Simulation summary

HSE gives K₂Li₂HfTe₄ (C2/m) a theoretical smallest direct gap of 1.104 eV, a shear modulus (Hill average) of 14.97 GPa, a Young's modulus (Hill average) of 37.49 GPa, a Poisson's ratio (Hill average) of 0.253, a longitudinal speed of sound in a polycrystal of 3.075 km/s and a transverse speed of sound in a polycrystal of 1.769 km/s.